First-principles data

Q: What does r2SCAN+rVV10 give for K3Ca2UTe6 [C2/m]?
A: The √⟨u_a²⟩ of K at 298 K is 0.153 Å, the rms displacement of K along the b axis at 298 K is 0.150 Å, the root-mean-square displacement of potassium along the c axis at 298 K is 0.139 Å, the √⟨u_a²⟩ of Ca at 298 K is 0.115 Å, the rms displacement of Ca along the b axis at 298 K is 0.114 Å and the root-mean-square displacement of calcium along the c axis at 298 K is 0.132 Å.

Task: estimate the r2SCAN+rVV10 result for LaHICl [P63mc].
Answer: root-mean-square displacement of lanthanum along the c axis at 298 K 0.130 Å, u_rms,⊥c(La, 298 K) 0.083 Å, root-mean-square displacement of hydrogen along the c axis at 298 K 0.193 Å, u_rms,⊥c(H, 298 K) 0.146 Å, root-mean-square displacement of iodine along the c axis at 298 K 0.123 Å and u_rms,⊥c(I, 298 K) 0.115 Å